An O atom (bonded to 2 In, 1 Ga and 1 Zn at 2.00 to 2.29 Å) in amorphous oxide with a metal composition of In:Ga:Zn = 3:1:1 (pristine structure from quench run 8) was studied in r²SCAN with semicore states (remark: such values missed their lab check; a learned potential made the glass), where its quadrupole coupling C_Q of ¹⁷O equals 2.61 MHz. An O atom (bonded to 2 In and 2 Zn at 1.95 to 2.20 Å) in amorphous oxide with a metal composition of In:Ga:Zn = 2:1:3 (pristine structure from quench run 6) was studied in r²SCAN with semicore states (remark: such values missed their lab check; a learned potential made the glass), where its quadrupole coupling C_Q of ¹⁷O equals 1.52 MHz. An O atom (bonded to 2 In and 1 Ga at 1.82 to 2.14 Å) in amorphous In-Ga-Zn oxide (In:Ga:Zn = 4:1:1) (defect-free, quenched sample 5) was studied in r²SCAN with semicore states (remark: such values missed their lab check; a learned potential made the glass; the sign means little, as η is near 1), where its quadrupole coupling C_Q of ¹⁷O equals -4.73 MHz. An O atom (bonded to 2 Ga and 2 Zn; 3.02 Å from the defect) at an O vacancy (charge 0; the missing O was bonded to 3 Ga; nearest metals Ga at 1.5 Å, Ga at 1.8 Å, Ga at 2.4 Å, Zn at 3.2 Å and Ga at 3.5 Å) in amorphous Ga-Zn oxide (Ga:Zn = 5:1) was studied in LAK on r²SCAN geometries (remark: such values missed their lab check; a learned potential made the glass), where its quadrupole coupling C_Q of ¹⁷O equals -3.80 MHz. An O atom (bonded to 2 Ga at 1.78 to 1.80 Å) in a-InGaO (In:Ga = 1:5) (pristine structure from quench run 3) was studied in LAK on r²SCAN geometries (remark: such values missed their lab check; a learned potential made the glass), where its quadrupole coupling C_Q of ¹⁷O equals 4.07 MHz. An O atom (bonded to 1 In and 2 Ga; 2.56 Å from the defect) at an O vacancy holding one H (charge -1; as H on metal; the missing O was bonded to 1 In and 2 Ga; nearest metals Ga at 1.7 Å, Ga at 1.9 Å, In at 2.2 Å, In at 3.2 Å and Ga at 3.5 Å) in a-InGaO (In:Ga = 1:2) was studied in DFT (r2SCAN) (remark: such values missed their lab check; a learned potential made the glass; the structure isn't a minimum in HSE06; metals trap two of the electrons, and in HSE06 such forms are almost never as stable as charge +1), where its quadrupole coupling C_Q of ¹⁷O equals 5.17 MHz and its field-gradient asymmetry η equals 0.63. An O atom (of a hydroxyl; neighbours Zn at 2.06 Å (which has 4 O), Zn at 2.08 Å (4 O), Zn at 2.08 Å (4 O); H at 0.968 Å; 0.97 Å from the defect) at interstitial H (charge -1; as a hydroxyl; nearest metals Zn at 2.4 Å, Zn at 2.6 Å, Zn at 2.6 Å, Zn at 2.6 Å and Zn at 2.7 Å) in a-GaZnO (Ga:Zn = 1:2) was studied in DFT (r2SCAN) (remark: such values missed their lab check; a learned potential made the glass; metals trap two of the electrons, and in HSE06 such forms are almost never as stable as charge +1; includes a lasting rearrangement of the glass), where its quadrupole coupling C_Q of ¹⁷O equals -6.77 MHz and its field-gradient asymmetry η equals 0.51. Within HSE06 on r²SCAN geometries, an O atom (bonded to 2 In and 2 Ga; 3.87 Å from the defect) at interstitial H (charge +1; as a hydroxyl; nearest metals Ga at 2.4 Å, In at 2.5 Å, In at 2.8 Å, In at 2.9 Å and In at 3.0 Å) in amorphous oxide with a metal composition of In:Ga:Zn = 3:2:1 (remark: such values missed their lab check; a learned potential made the glass; the sign means little, as η is near 1) is found to have a quadrupole coupling C_Q of ¹⁷O of -3.38 MHz. An O atom (bonded to 1 Ga and 2 Zn; 2.52 Å from the defect) at interstitial H (charge -1; as H on metal; nearest metals Ga at 1.6 Å, Zn at 2.2 Å, Ga at 2.5 Å, Zn at 2.9 Å and Zn at 3.0 Å) in a-GaZnO (Ga:Zn = 1:1) was studied in LAK on r²SCAN geometries (remark: such values missed their lab check; a learned potential made the glass; usually not the lowest form at this charge), where its quadrupole coupling C_Q of ¹⁷O equals -3.45 MHz. An O atom (bonded to 1 Ga and 3 Zn; 3.04 Å from the defect) at an O vacancy holding two H (charge 0; as two H on metals; the missing O was bonded to 4 Zn; nearest metals Zn at 1.8 Å, Zn at 2.1 Å, Zn at 2.4 Å, Zn at 2.8 Å and Ga at 3.4 Å) in amorphous oxide with a metal composition of In:Ga:Zn = 1:3:6 was studied in LAK on r²SCAN geometries (remark: such values missed their lab check; a learned potential made the glass), where its quadrupole coupling C_Q of ¹⁷O equals 3.94 MHz. Within DFT (r2SCAN), an O atom (bonded to 2 In and 1 Zn; to 2 In, 1 Ga and 1 Zn without the defect; 2.95 Å from the defect) at an O vacancy with one H 2.1 Å away (charge -1; as H on metal; the missing O was bonded to 2 In, 1 Ga and 1 Zn; the metals nearest to the vacant site are In at 1.3 Å, In at 2.1 Å, Ga at 2.3 Å, Zn at 2.7 Å and Ga at 3.4 Å) in a-InGaZnO4 cooled at a rate of 3 × 10¹² K/s (remark: such values missed their lab check; a learned potential made the glass; metals trap two of the electrons, and in HSE06 such forms are almost never as stable as charge +1) is found to have a quadrupole coupling C_Q of ¹⁷O of -2.90 MHz and a field-gradient asymmetry η of 0.67. An O atom (bonded to 1 Ga and 3 Zn; 2.56 Å from the defect) at an O vacancy holding two H (charge 0; as two H on metals; the missing O was bonded to 2 In and 2 Zn; nearest metals Zn at 1.8 Å, In at 2.2 Å, In at 2.4 Å, Zn at 2.6 Å and Ga at 3.3 Å) in amorphous oxide with a metal composition of In:Ga:Zn = 1:1:2 was studied in LAK on r²SCAN geometries (remark: such values missed their lab check; a learned potential made the glass), where its quadrupole coupling C_Q of ¹⁷O equals 2.39 MHz. Within LAK on r²SCAN geometries, an O atom (bonded to 1 In and 3 Zn; 3.27 Å from the defect) at interstitial H (charge -1; as H on metal; nearest metals Zn at 1.6 Å, In at 2.0 Å, In at 3.3 Å, In at 3.3 Å and Zn at 3.4 Å) in amorphous oxide with a metal composition of In:Ga:Zn = 5:1:6 (remark: such values missed their lab check; a learned potential made the glass; usually not the lowest form at this charge) is found to have a quadrupole coupling C_Q of ¹⁷O of 2.01 MHz. Within DFT (r2SCAN), an O atom (bonded to 4 Zn; 3.43 Å from the defect) at interstitial H (charge -1; as H on metal; nearest metals Zn at 1.7 Å, Zn at 1.7 Å, Zn at 1.7 Å, Zn at 3.3 Å and Zn at 3.4 Å) in amorphous In-Zn oxide (In:Zn = 1:5) (remark: such values missed their lab check; a learned potential made the glass; usually not the lowest form at this charge) is found to have a quadrupole coupling C_Q of ¹⁷O of -4.51 MHz and a field-gradient asymmetry η of 0.60. An O atom (bonded to 4 In; 3.87 Å from the defect) at an O vacancy holding one H (charge +1; as H on metal; the missing O was bonded to 3 In; nearest metals In at 2.0 Å, In at 2.3 Å, In at 2.4 Å, In at 3.1 Å and In at 3.2 Å) in a-InZnO (In:Zn = 2:1) was studied in HSE06 on r²SCAN geometries (remark: such values missed their lab check; a learned potential made the glass; the structure isn't a minimum in HSE06), where its quadrupole coupling C_Q of ¹⁷O equals 2.78 MHz. Within DFT (r2SCAN), an O atom (bonded to 3 In and 1 Zn; 2.85 Å from the defect) at an O vacancy holding one H (charge +1; as H on metal; the missing O was bonded to 2 In and 1 Zn; nearest metals Zn at 1.9 Å, In at 2.2 Å, In at 2.5 Å, Zn at 3.2 Å and In at 3.2 Å) in a-InZnO (In:Zn = 5:1) (remark: such values missed their lab check; a learned potential made the glass) is found to have a quadrupole coupling C_Q of ¹⁷O of 1.47 MHz and a field-gradient asymmetry η of 0.55. An O atom (bonded to 1 In and 2 Ga; to 2 In and 2 Ga without the defect; 2.48 Å from the defect) at interstitial H (charge -1; as a hydroxyl; nearest metals Ga at 2.4 Å, In at 2.4 Å, Ga at 2.5 Å, Zn at 2.6 Å and Ga at 2.7 Å) in amorphous In-Ga-Zn oxide (In:Ga:Zn = 1:4:1) was studied in HSE06 on r²SCAN geometries (remark: such values missed their lab check; a learned potential made the glass; metals trap two of the electrons, and in HSE06 such forms are almost never as stable as charge +1), where its quadrupole coupling C_Q of ¹⁷O equals 5.11 MHz. An O atom (bonded to 1 Ga and 2 Zn; 3.24 Å from the defect) at an O vacancy holding one H (charge -1; as H on metal; the missing O was bonded to 4 Zn; nearest metals Zn at 1.6 Å, Zn at 1.7 Å, Zn at 1.7 Å, Zn at 2.2 Å and Zn at 3.5 Å) in a-GaZnO (Ga:Zn = 1:5) was studied in HSE06 on r²SCAN geometries (remark: such values missed their lab check; a learned potential made the glass; metals trap two of the electrons, and in HSE06 such forms are almost never as stable as charge +1), where its quadrupole coupling C_Q of ¹⁷O equals 4.97 MHz. An O atom (bonded to 2 In and 1 Zn at 1.87 to 2.08 Å) in amorphous oxide with a metal composition of In:Ga:Zn = 2:1:2 (pristine structure from quench run 6) was studied in r²SCAN with semicore states (remark: such values missed their lab check; a learned potential made the glass), where its quadrupole coupling C_Q of ¹⁷O equals 4.46 MHz. Within LAK on r²SCAN geometries, an O atom (bonded to 3 Ga at 1.85 to 1.89 Å) in amorphous oxide with a metal composition of In:Ga:Zn = 1:3:2 (pristine structure from quench run 8) (remark: such values missed their lab check; a learned potential made the glass) is found to have a quadrupole coupling C_Q of ¹⁷O of 5.66 MHz. Within LAK on r²SCAN geometries, an O atom (bonded to 1 In and 3 Zn at 1.95 to 2.09 Å) in a-InZnO (In:Zn = 1:2) (pristine structure from quench run 4) (remark: such values missed their lab check; a learned potential made the glass) is found to have a quadrupole coupling C_Q of ¹⁷O of 0.95 MHz. An O atom (bonded to 3 Ga at 1.83 to 1.94 Å) in amorphous In-Ga-Zn oxide (In:Ga:Zn = 2:3:1) (defect-free, quenched sample 4) was studied in LAK on r²SCAN geometries (remark: such values missed their lab check; a learned potential made the glass), where its quadrupole coupling C_Q of ¹⁷O equals 5.29 MHz. Within r²SCAN with semicore states, an O atom (bonded to 3 In and 1 Ga at 1.84 to 2.52 Å) in amorphous In-Ga oxide (In:Ga = 3:1) (defect-free, quenched sample 5) (remark: such values missed their lab check; a learned potential made the glass; the sign means little, as η is near 1) is found to have a quadrupole coupling C_Q of ¹⁷O of -3.48 MHz. Within HSE06 on r²SCAN geometries, an O atom (bonded to 1 Ga and 3 Zn; 2.62 Å from the defect) at interstitial H (charge +1; as a hydroxyl; nearest metals Zn at 2.4 Å, Ga at 2.4 Å, In at 2.4 Å, In at 2.5 Å and Zn at 2.6 Å) in amorphous oxide with a metal composition of In:Ga:Zn = 5:1:3 (remark: such values missed their lab check; a learned potential made the glass; the sign means little, as η is near 1) is found to have a quadrupole coupling C_Q of ¹⁷O of 2.88 MHz. Within DFT (r2SCAN), an O atom (bonded to 3 Ga; 3.00 Å from the defect) at interstitial H (charge +1; as a hydroxyl; nearest metals Ga at 2.3 Å, Ga at 2.4 Å, Ga at 2.7 Å, Ga at 2.7 Å and Ga at 3.0 Å) in glassy Ga2O3 (remark: such values missed their lab check; a learned potential made the glass) is found to have a quadrupole coupling C_Q of ¹⁷O of 4.44 MHz and a field-gradient asymmetry η of 0.75. Within DFT (r2SCAN), an O atom (bonded to 1 In and 2 Ga; to 1 In, 2 Ga and 1 Zn without the defect; 2.68 Å from the defect) at an O vacancy (charge 0; the missing O was bonded to 2 In, 1 Ga and 1 Zn; nearest metals Zn at 1.7 Å, In at 2.1 Å, In at 2.1 Å, Ga at 2.5 Å and In at 3.3 Å) in amorphous oxide with a metal composition of In:Ga:Zn = 1:2:1 (remark: such values missed their lab check; a learned potential made the glass) is found to have a quadrupole coupling C_Q of ¹⁷O of 3.83 MHz and a field-gradient asymmetry η of 0.86. Within DFT (r2SCAN), an O atom (bonded to 1 In, 1 Ga and 1 Zn; 3.87 Å from the defect) at interstitial H (charge +1; as a hydroxyl; nearest metals Zn at 2.5 Å, In at 2.5 Å, Ga at 2.7 Å, In at 2.7 Å and In at 2.9 Å) in amorphous In-Ga-Zn oxide (In:Ga:Zn = 2:1:1) (remark: such values missed their lab check; a learned potential made the glass; includes a lasting rearrangement of the glass) is found to have a quadrupole coupling C_Q of ¹⁷O of 4.49 MHz and a field-gradient asymmetry η of 0.61. An O atom (bonded to 2 In and 1 Ga; 3.41 Å from the defect) at an O vacancy (charge +2; the missing O was bonded to 1 In and 2 Ga; nearest metals In at 2.4 Å, Ga at 2.9 Å, In at 3.3 Å, Ga at 3.4 Å and Ga at 3.5 Å) in a-InGaO (In:Ga = 1:1) was studied in DFT (r2SCAN) (remark: such values missed their lab check; a learned potential made the glass; includes a lasting rearrangement of the glass), where its quadrupole coupling C_Q of ¹⁷O equals 6.23 MHz and its field-gradient asymmetry η equals 0.63. Within DFT (r2SCAN), an O atom (bonded to 2 Ga and 1 Zn; 2.64 Å from the defect) at an O vacancy holding one H (charge +1; as H on metal; the missing O was bonded to 3 Ga; nearest metals Ga at 1.6 Å, Ga at 2.7 Å, Ga at 3.2 Å, Ga at 3.4 Å and Zn at 3.4 Å) in amorphous Ga-Zn oxide (Ga:Zn = 2:1) (remark: such values missed their lab check; a learned potential made the glass) is found to have a quadrupole coupling C_Q of ¹⁷O of 4.43 MHz and a field-gradient asymmetry η of 0.79. Within HSE06 on r²SCAN geometries, an O atom (neighbours Ga at 1.87 Å (which has 4 O), Ga at 1.91 Å (4 O), In at 2.33 Å (6 O), In at 2.37 Å (7 O); 3.96 Å from the defect) at an O vacancy (charge 0; the missing O was bonded to 3 In and 1 Ga; nearest metals In at 2.0 Å, In at 2.1 Å, In at 2.1 Å, Ga at 2.3 Å and Ga at 4.0 Å) in amorphous In-Ga oxide (In:Ga = 2:1) (remark: such values missed their lab check; a learned potential made the glass; it may ionize in a larger cell) is found to have a quadrupole coupling C_Q of ¹⁷O of -4.06 MHz and a field-gradient asymmetry η of 0.15. An O atom (bonded to 2 In and 2 Zn; 3.42 Å from the defect) at an O vacancy holding one H (charge +1; as H on metal; the missing O was bonded to 1 In, 1 Ga and 2 Zn; nearest metals Ga at 1.8 Å, Zn at 2.0 Å, In at 2.5 Å, Zn at 2.6 Å and Ga at 3.2 Å) in amorphous In-Ga-Zn oxide (In:Ga:Zn = 1:1:4) was studied in HSE06 on r²SCAN geometries (remark: such values missed their lab check; a learned potential made the glass), where its quadrupole coupling C_Q of ¹⁷O equals 3.31 MHz.